Simulation summary

Calculations on Sr3CaFe4O12 (Amm2) with r2SCAN+U yield a density of 5.30 g/cm³.
Calculations on Hg$_{4}$TeS$_{3}$ (Pmn2$_{1}$, No. 31) with r2SCAN+rVV10 yield a density of 7.70 g/cm³.
With r2SCAN meta-GGA, we obtain for Mg$_{2}$ZnIn (P4/mmm, No. 123) a density of 4.72 g/cm³.
Calculations on U$_{3}$Fe$_{4}$Ge$_{4}$ (Immm, No. 71) with r2SCAN meta-GGA yield a density of 10.5 g/cm³.
Calculations on NiPd$_{4}$Pt$_{3}$ (I4/mmm, No. 139) with r2SCAN meta-GGA yield a density of 15.2 g/cm³.
With r2SCAN meta-GGA, we obtain for Ca$_{8}$Mg$_{2}$Al (Imm2, No. 44) a density of 1.68 g/cm³.
Calculations on BaAuZnSn2 (I-4m2) with r2SCAN meta-GGA yield a density of 8.05 g/cm³.
With r2SCAN+rVV10, we obtain for Pd$_{2}$PTe$_{2}$ (P6$_{3}$/mmc, No. 194) a density of 7.98 g/cm³.
With r2SCAN+U, we obtain for K$_{4}$Mn$_{3}$F$_{12}$ (I4$_{1}$/amd, No. 141) a density of 3.20 g/cm³.
Calculations on SrMgAuSn2 (I-4m2) with r2SCAN meta-GGA yield a density of 6.97 g/cm³.
Calculations on BaSn$_{2}$O$_{3}$ (C2/m, No. 12) with r2SCAN+rVV10 yield a density of 5.98 g/cm³.